Calculations on a neutral vacancy on the Hf sublattice (VHf) in orthorhombic HfPtSi [Pnma] (Hf-rich) with r2SCAN yield a ΔEf of 3.6 eV.